| compound | symmetry | system | method | remark | result |
|---|---|---|---|---|---|
| Au₁₂CuIn₃ | Amm2 | neutral interstitial nitrogen atom (Nᵢ), 32-atom cell, chemical potentials of the pure elements | PET-OMAD-S (machine-learned potential) | - | formation energy E_f 2.77 eV |
| Sc₄Sn₂N | I4/mmm | - | BEEF-vdW | - | calculated band gap 0.00 eV |
| LaV₂Si₂C | P4/mmm | germanium at the silicon position (Ge_Si), on 1 of 8 sublattice sites | HSE06 | - | mean density of states in a window of roughly ±0.4 eV centred on E_F 0.386 states/eV per atom |
| Nb₂W₃Mo₂ | R3̄m | neutral tungsten-on-molybdenum antisite (W_Mo), supercell of 28 atoms | PBEsol | - | mean density of states in a window of roughly ±0.4 eV centred on E_F 0.462 states/eV per atom |
| Ag₂GeS₃(100) slab | Imm2 | 7.6 Å slab | r2SCAN | - | electron affinity 4.39 eV |
| MgVGe | P4/nmm | neutral germanium self-interstitial (Geᵢ), 24-atom cell, chemical potentials of the pure elements | HSE06 | doubtful: it includes the strain energy of another functional's geometry | formation energy E_f 2.05 eV |
| IrAuSn4 | P4/mmm | (101) surface, 11.3 Å film | r2SCAN | - | γ_surf 0.53 J/m² |
| HfIrAl₂ | Cmcm | gold at the iridium position (Au_Ir), on 1 of 8 sublattice sites | MS1 | - | mean density of states in a window of roughly ±0.4 eV centred on E_F 0.381 states/eV per atom |